Computed values

When BN (F-43m) (-1% uniaxial strain along [111]) is calculated with DFT (PBEsol), the lowest Γ-point phonon frequency excluding acoustic modes (imaginary reported as negative) is 1049 cm⁻¹, the directionally averaged lattice thermal conductivity κ$_{L}$ at room temperature is 916.4 W/mK, the 300 K lattice thermal conductivity (LTC) transverse to the c axis is 901.8 W/mK, the c-axis κ$_{lat}$ at room temperature is 945.6 W/mK and the orientation-averaged phonon thermal conductivity at room temperature for isotopically pure material is 1915 W/mK. In experiments on unstrained BN (cubic, F-43m), the thermal conductivity is 749 W/(m K) (300 K) and the thermal conductivity is 6 W/(cm K) (300 K). In experiments on unstrained BN (zincblende, F-43m), the thermal conductivity is 7.6 W/(cm K), or 760 W/(m K) (298 K). We ran r2SCAN+D3(BJ) on monoclinic As$_{2}$SSe$_{2}$ (C2/m) and found that its lowest Γ-point phonon frequency excluding acoustic modes (imaginary reported as negative) is 42.81 cm⁻¹.